Simulation summary

r2SCAN predicts that NaNbWO6 (R3) has a mass density of 5.72 g/cm³, an E_hull (compound itself excluded from the hull) of 17 meV/atom and a cohesive energy of 6.16 eV per atom.
r2SCAN predicts that Ba2LuSbO6 (Fm-3m) has a mass density of 7.57 g/cm³, an E_hull (compound itself excluded from the hull) of -120 meV/atom and a cohesive energy of 5.75 eV per atom.
r2SCAN+rVV10 gives CuScO3 (#194) a mass density of 4.87 g/cm³, an E_hull (compound itself excluded from the hull) of 164 meV/atom, a cohesive energy of 5.51 eV per atom and a total DOS at the Fermi energy of 0.44 per eV per atom.
r2SCAN gives TiSi2 (I4/mmm) a mass density of 4.09 g/cm³, an E_hull (compound itself excluded from the hull) of 230 meV/atom, a cohesive energy of 4.99 eV per atom and a total DOS at the Fermi energy of 0.50 per eV per atom. When TiSi2 (C54, Fddd) is measured, the density is 4.04 g/cm³.